First-principles data

Formula & Space group & Case & Method & Remark & Result \\
\hline
an extra Pt atom in hydrogenated amorphous silicon carbonitride (SiCN:H) with 39% H & - & charge -1, mean over cells' lowest sites & r²SCAN & this method missed its lab check; the glass is a bond-switching model & d$_{min}$(Pt–X), X = any neighbouring atom 2.00 angstrom \\
columbium & Im$\bar{3}$m & Pt on Nb's site at the 1/2⟨111⟩ edge dislocation, Burgers vector b = 1/2⟨111⟩, ξ = ⟨112⟩, glide on (110), linear defect density of 1 per 8.0 Å & GGA-PBEsol & - & nearest-neighbor distance of Pt at the dislocation core 2.58 angstrom; Löwdin Q(Pt), core site 0.40 e; core-centre distance of the minimum-energy site 0.8 angstrom; Voronoi excess volume of its most favourable core site before segregation -3.1 % \\